Calculated properties

| formula | case | method | remark | minimum energy thermochemically required for the reaction at 0 K [eV] |
|---|---|---|---|---|
| the gas-phase dissociative ionization e⁻ + n-C4F9 → C2F5⁺ + C2F4 + 2 e⁻ | parent molecule: nonafluorobutyl radical | B2GP-PLYP-D3(BJ)//ωB97X-D3(BJ) | not checked against measurements | 10.81 |
| the gas-phase dissociative electron attachment e⁻ + VOF → VF + O⁻ | - | PBE0-D3(BJ)//ωB97X-D3(BJ) | not checked against measurements | 4.78 |
| gas-phase dissociative ionization e⁻ + ZnHEt → ZnEt + H⁺ + 2 e⁻ | - | CCSD(T)//ωB97X-D3(BJ) | not checked against measurements | 16.94 |
| gas-phase dissociative ionization e⁻ + Ge(vinyl)2 → Ge(vinyl) + C2H3⁺ + 2 e⁻ | - | PBE0-D3(BJ)//ωB97X-D3(BJ) | not checked against measurements | 11.85 |
| gas-phase ion-pair formation e⁻ + Mo(CO)(CNMe) → Mo(CO)⁺ + CNMe⁻ (as loosely held pieces) + e⁻ | CNMe: methyl isocyanide | B2GP-PLYP-D3(BJ)//ωB97X-D3(BJ) | not checked against measurements; a ground state's spin is unsure | 8.52 |
| gas-phase dissociative electron attachment e⁻ + W(CO)5(CNMe) → W(CO)5 + CNMe⁻ (as loosely held pieces) | CNMe: methyl isocyanide | ωB97M-V//ωB97X-D3(BJ) | not checked against measurements | 2.34 |
| gas-phase dissociative ionization e⁻ + EtNH2 → NH2CH2CH2 + H⁺ + 2 e⁻ | parent molecule: ethylamine | r2SCAN-D4//ωB97X-D3(BJ) | - | 17.69 |
| the gas-phase dissociative electron attachment e⁻ + Et2S → CH3CH2S + C2H5⁻ | parent molecule: diethyl sulfide | CCSD(T)//ωB97X-D3(BJ) | not checked against measurements | 3.27 |
| electron-attachment-induced fragmentation of vapor-phase WO2Cl2 into WO2Cl⁻ and neutral Cl | - | CCSD(T)//ωB97X-D3(BJ) | not checked against measurements; some of this molecule's thresholds have a large triples correction | 1.95 |
| F⁻ production by DEA to gas-phase AlFI2 with AlI2 as the neutral fragment | - | ωB97M-V//ωB97X-D3(BJ) | not checked against measurements | 3.13 |
| electron-impact fragmentation of Si2HCl5 gas into the cation SiHCl2SiCl2⁺ and the atomic anion Cl⁻ | parent molecule: pentachlorodisilane | r2SCAN-D4//ωB97X-D3(BJ) | not checked against measurements | 8.48 |
| the gas-phase dissociative electron attachment e⁻ + WOI2 → WI2⁻ + O | - | r2SCAN-D4//ωB97X-D3(BJ) | not checked against measurements | 5.49 |
| the gas-phase dissociative electron attachment e⁻ + OCH2CF3 → CF3⁻ + HCHO | parent molecule: 2,2,2-trifluoroethoxyl radical | CCSD(T)//ωB97X-D3(BJ) | not checked against measurements | -0.99 |
| gas-phase dissociative electron attachment e⁻ + GeH3Ph → GeH3⁻ + Ph | - | ωB97M-V//ωB97X-D3(BJ) | not checked against measurements | 2.08 |
| gas-phase dissociative electron attachment e⁻ + SiH2MeCl → SiH2Me⁻ + Cl | - | PBE0-D3(BJ)//ωB97X-D3(BJ) | not checked against measurements | 3.69 |
| gas-phase ion-pair formation e⁻ + InMe2(NH3) → InMe(NH3)⁺ + CH3⁻ + e⁻ | - | B2GP-PLYP-D3(BJ)//ωB97X-D3(BJ) | not checked against measurements | 7.76 |